{"formula": "HfTaSi", "sg": "Amm2", "case": "+3% uniaxial strain along [010]", "xc": "PBEsol", "electronic DOS in a window of about ±0.2 eV centered on the Fermi energy [states/eV per atom]": 0.726}
{"formula": "ScAu2", "sg": "I4/mmm", "xc": "PBE", "electronic DOS in a window of about ±0.2 eV centered on the Fermi energy [states/eV per atom]": 0.371, "average Fermi velocity [10⁵ m/s]": 5.643}
{"formula": "corundum-type titanium(III) oxide", "case": "-0.5% biaxial strain in the (10-10) plane", "xc": "r2SCAN", "remark": "doubtful", "electronic DOS in a window of about ±0.2 eV centered on the Fermi energy [states/eV per atom]": 0.342}
{"formula": "Os2FeSn", "sg": "Fm-3m", "xc": "LDA", "electronic DOS in a window of about ±0.2 eV centered on the Fermi energy [states/eV per atom]": 1.161, "average Fermi velocity [10⁵ m/s]": 2.717, "spin polarization near EF [%]": 5.11, "maximum local spin moment [μB]": 2.565}
{"formula": "MnFeNi4Pt2", "sg": "P-4m2", "xc": "PBE", "electronic DOS in a window of about ±0.2 eV centered on the Fermi energy [states/eV per atom]": 0.670, "spin polarization near EF [%]": -33.11, "maximum local spin moment [μB]": 3.461}
{"formula": "LiPtAl2", "sg": "Fm-3m", "xc": "r2SCAN", "electronic DOS in a window of about ±0.2 eV centered on the Fermi energy [states/eV per atom]": 0.228, "average Fermi velocity [10⁵ m/s]": 10.50}
{"formula": "YFeS3", "sg": "Pm-3m", "case": "on the lattice of LaFeS3", "xc": "r2SCAN", "electronic DOS in a window of about ±0.2 eV centered on the Fermi energy [states/eV per atom]": 0.575, "spin polarization near EF [%]": -64.28, "maximum local spin moment [μB]": 2.927}
{"formula": "NbWO4", "sg": "Cmmm", "case": "at 6 GPa", "xc": "LDA (VWN)", "electronic DOS in a window of about ±0.2 eV centered on the Fermi energy [states/eV per atom]": 0.472}
{"formula": "HfTi2Si3", "sg": "Cmmm", "xc": "LDA", "electronic DOS in a window of about ±0.2 eV centered on the Fermi energy [states/eV per atom]": 0.524}
{"formula": "NiSi2", "sg": "Fm-3m", "case": "-0.8% uniaxial strain along [001]", "xc": "LDA (VWN)", "electronic DOS in a window of about ±0.2 eV centered on the Fermi energy [states/eV per atom]": 0.291, "average Fermi velocity [10⁵ m/s]": 6.635}
{"formula": "TaWSe4", "sg": "P-6m2", "xc": "r2SCAN", "electronic DOS in a window of about ±0.2 eV centered on the Fermi energy [states/eV per atom]": 0.394}
{"formula": "Ag2InAl3", "sg": "Fmm2", "xc": "LDA", "electronic DOS in a window of about ±0.2 eV centered on the Fermi energy [states/eV per atom]": 0.378}
{"formula": "B2 RuAl", "sg": "Pm-3m", "case": "+1.2% uniaxial strain along [001]", "xc": "LDA", "electronic DOS in a window of about ±0.2 eV centered on the Fermi energy [states/eV per atom]": 0.806, "average Fermi velocity [10⁵ m/s]": 5.479}
{"formula": "CoSb (cobalt monoantimonide)", "sg": "P63/mmc", "case": "on the lattice of CoAs", "xc": "LAK", "electronic DOS in a window of about ±0.2 eV centered on the Fermi energy [states/eV per atom]": 0.426, "average Fermi velocity [10⁵ m/s]": 7.001, "maximum local spin moment [μB]": 0.000}
{"formula": "Ti3Sn", "sg": "Cmcm", "case": "+2% uniaxial strain along [010]", "xc": "PBEsol", "electronic DOS in a window of about ±0.2 eV centered on the Fermi energy [states/eV per atom]": 0.920, "ΔE vs. the undeformed cell [meV atom⁻¹]": 2.413, "uniaxial tensile stress (negative in compression) [GPa]": 2.807}
{"formula": "NbRh", "sg": "Pmma", "case": "+2% uniaxial strain along [010], other dimensions held", "xc": "PBE", "electronic DOS in a window of about ±0.2 eV centered on the Fermi energy [states/eV per atom]": 1.080, "average Fermi velocity [10⁵ m/s]": 3.800}
{"formula": "CdGeP2 (cadmium germanium phosphide)", "sg": "R3m", "case": "on the lattice of PbGeP2", "xc": "PBE+D3(BJ)", "electronic DOS in a window of about ±0.2 eV centered on the Fermi energy [states/eV per atom]": 0.388, "average Fermi velocity [10⁵ m/s]": 3.431}
{"formula": "LiPbSi", "sg": "P63/mmc", "case": "on the lattice of LiPbGe", "xc": "LDA", "remark": "doubtful", "electronic DOS in a window of about ±0.2 eV centered on the Fermi energy [states/eV per atom]": 0.424}
{"formula": "SrNbO2S", "sg": "P4/mmm", "xc": "LDA", "electronic DOS in a window of about ±0.2 eV centered on the Fermi energy [states/eV per atom]": 0.258, "Voigt–Reuss–Hill shear modulus [GPa]": 69.59, "VRH-averaged elastic modulus E [GPa]": 180.6, "C11 [GPa]": 366.6, "C12 [GPa]": 124.5, "C13 [GPa]": 39.68}
{"formula": "HfNbCN", "sg": "R3m", "case": "-0.5% uniaxial strain along [0001]", "xc": "PBE", "electronic DOS in a window of about ±0.2 eV centered on the Fermi energy [states/eV per atom]": 0.339, "average Fermi velocity [10⁵ m/s]": 6.542, "ΔE vs. the undeformed cell [meV atom⁻¹]": 0.333, "uniaxial tensile stress (negative in compression) [GPa]": -1.756}
{"formula": "CaIrO3 (calcium iridate)", "sg": "Cmcm", "case": "+1.6% biaxial strain in the (001) plane, other dimensions held", "xc": "PBEsol", "electronic DOS in a window of about ±0.2 eV centered on the Fermi energy [states/eV per atom]": 0.562, "spin polarization near EF [%]": -10.39, "maximum local spin moment [μB]": 0.246, "average in-plane stress (σxx + σyy)/2 (tensile > 0) [GPa]": 6.281}
{"formula": "MoSnS3Se", "sg": "P3m1", "xc": "PBE+D3(BJ)", "remark": "doubtful", "electronic DOS in a window of about ±0.2 eV centered on the Fermi energy [states/eV per atom]": 0.176}
{"formula": "Pt (platinum)", "xc": "PBE", "electronic DOS in a window of about ±0.2 eV centered on the Fermi energy [states/eV per atom]": 1.884, "average Fermi velocity [10⁵ m/s]": 4.077, "Voigt–Reuss–Hill shear modulus [GPa]": 63.43, "VRH-averaged elastic modulus E [GPa]": 175.6, "C11 [GPa]": 315.6, "C12 [GPa]": 220.1, "measured": "shear modulus = 63.12 GPa (298 K), Young's modulus = 169 GPa (fcc, 293 K, dynamic), C11 = 346.7 GPa (cubic, single crystal), C12 = 251 GPa (cubic, single crystal, 298 K)"}
{"formula": "Zr2MoN3", "sg": "P-3m1", "case": "+1% biaxial strain in the (0001) plane", "xc": "PBEsol", "electronic DOS in a window of about ±0.2 eV centered on the Fermi energy [states/eV per atom]": 0.537, "ΔE vs. the undeformed cell [meV atom⁻¹]": 2.188, "average in-plane stress (σxx + σyy)/2 (tensile > 0) [GPa]": 3.091}